Computed values

PBE predicts that hexagonal BiCuCa [P63mc] has a formation energy of -0.49 eV/atom.
r2SCAN predicts that Sc2TcZn [P4/mmm] has a ρ of 5.91 g/cc, an E_hull (compound itself excluded from the hull) of 25 meV atom⁻¹, an atomization energy per atom of 4.27 eV/atom and a DOS at EF of 0.96 per eV per atom.
r2SCAN, for the best-conducting or the mean polarisation predicts that cubic GaAgMg2 [Fm-3m] has a lowest plasmon energy (best-conducting or mean polarization) of 11.88 eV.
LDA predicts that cubic AlNaCs2Br6 [Fm-3m] has a reflectance at a wavelength of 58.4 nm from time-dependent density functional theory of 5.8 %, a reflectance at a wavelength of 30.4 nm from time-dependent density functional theory of 0.33 %, a 1/α at 58.4 nm (TDDFT) of 17.0 nm, a 1/α at 30.4 nm (TDDFT) of 96.5 nm and an α⁻¹(30.4 nm)/α⁻¹(58.4 nm) of 5.7.
rev-vdW-DF2 gives hexagonal SnNaN [P63mc] a formation energy of -0.18 eV/atom.
HSE06 with spin-orbit coupling predicts that monoclinic AgSb2Se3Cl [P21/m] has a theoretical band gap of 1.22 eV.
r2SCAN, of the electrons alone, at long wavelengths gives orthorhombic Li2GeO3 [Cmc21] an index of refraction (n) of 1.694 and a n_max − n_min of 0.036. Measurements on it find a refractive index of 1.73 (orthorhombic, at 589 nm).
r2SCAN predicts that rhombohedral Hg2Ni3S2 [R-3m] has a cell volume per atom of 16.6 Å³ per atom.
PBEsol gives MgPd2Sn2 [P-3m1] (wavelength: 633, thickness: 10) a b* value of 2, a C* of 4, a solar absorptance of a flat surface of 43 %, a visible light transmittance of a film 10 nm thick of 18 %, a width of the photon-energy range with indefinite permittivity of 0.00 eV and a 633 nm reflectivity contrast between light polarizations of 8 points.
r2SCAN+rVV10 predicts that monoclinic Al2Te5 [C2/m] has a conduction-band density of states effective mass of 0.61 m_0, a minimum directional electron effective mass of 0.29 m_0, a heaviest principal electron mass of 2.00 m_0, a vertical energy gap from the conduction band edge to the next band up of 0.55 eV, a DOS effective mass md* for holes of 1.28 m_0 and a hole effective mass in the lightest direction of 0.27 m_0.
r2SCAN+rVV10 gives rhombohedral Al2SnO7B2 [R-3] (remark: without LO-TO splitting) a highest phonon wavenumber at q = 0 (without LO–TO splitting) of 1284 cm-1.
r2SCAN+rVV10 gives NaSnBi [P63mc] a theoretical band gap of 0.00 eV.
linear response in PBEsol gives cubic PbNiLu [F-43m] an electron-phonon coupling parameter λel-ph of 0.57.
PBEsol gives ScMgCu2 [Fm-3m] a formation energy of -0.20 eV/atom.
r2SCAN predicts that CoGe2 [Fm-3m] has a ρ of 7.72 g/cc, an E_hull (compound itself excluded from the hull) of 62 meV atom⁻¹, an atomization energy per atom of 4.17 eV/atom and a DOS at EF of 0.42 per eV per atom. As measured, CoGe2 (face-centered orthorhombic) has a density of 7.5 g/cm³.
r2SCAN gives monoclinic Ca4GeN4 [P21/c] a formation energy of -0.99 eV/atom.